Compound  Case  Method  Remark  Number of the slab's bonds left broken
clean (111)-oriented platinum surface  one impact of a neutral 4 eV Xe atom, incidence angle 45° from the surface normal, impact parameters 1.69 and 0.41 Å to two top-layer Pt atoms, slab at 0 K  r2SCAN molecular dynamics  not checked against measurements; one trajectory, not a mean  0.00
bare W(100)  one impact of a neutral 8 eV He atom, incident along the normal, on a line that passes 1.18 Å from W at the top and 1.79 Å from W at the top, slab at 0 K  r2SCAN molecular dynamics  not checked against measurements; one trajectory, not a mean  0.00